Computed values

| Compound | Space group | System | Method | Remark | Result |
|---|---|---|---|---|---|
| hexagonal LiO | P63/mmc | -0.75% uniaxial strain along [1-100] | TASK | - | threshold energy for strong absorption (10 per micrometer) 5.801 eV; reflectivity at 589 nm 5.371 %; index of refraction at 589 nm 1.603; extinction coefficient at 589 nm 0.000; index of refraction at 193 nm 1.840; extinction coefficient at 193 nm 0.593 |
| MoH3F3 | R3m | - | MACE-MPA-0+D3(BJ) (machine-learned potential) | doubtful: it relaxed to a cell whose proportions differ from the given one's by over 8% | volume 9.4 Å³ per atom |
| InGaAl2N3P | #46 | - | DFT-PBEsol | - | ΔE vs. Cm order 12.51 meV/atom |
| CsRbH2 | P4/mmm | - | DFT-PBEsol | - | min. optical phonon freq. at Γ (imag. as negative) 28.66 1/cm; orientationally averaged electronic relative permittivity εr,∞ 3.716; isotropically averaged refractive index n(λ → ∞) 1.928; extraordinary minus ordinary refractive index -0.012 |
| Ta3Pd2 | #139 | - | AM05 | - | DOS near EF (about ±0.2 eV) 0.680 states/eV per atom |
| MgGa2SSe3 | #1 | - | PET-OMat-S+D3(BJ) (machine-learned potential) | without LO-TO splitting | top zone-centre optical mode 341 1/cm |
| In4SnTe4 | #205 | - | hybrid DFT (HSE06) | - | calculated min. direct gap 1.308 eV; hole effective mass (harmonic mean over directions) 0.271 m_0 |
| Sb2SSeTe | #12 | -3% biaxial strain in the (100) plane, other dimensions held | rev-vdW-DF2 | - | strain energy Es 18.50 meV/atom; ⟨σ∥⟩ (tension positive) -3.686 GPa |
| KMg2BO3F2 | #155 | - | DFT-PBEsol | without LO-TO splitting | top zone-centre optical mode 1273 1/cm |
| SrRhCuGe2 | I-4m2 | - | vdW-DF-cx | - | DOS near EF (about ±0.2 eV) 0.583 states/eV per atom |
| Nb2PtPd3 | Pmm2 | - | WC | - | DOS near EF (about ±0.2 eV) 0.629 states/eV per atom |
| AgSmSe2 | #166 | - | DFT-PBEsol | - | volume 23.3 Å³ per atom |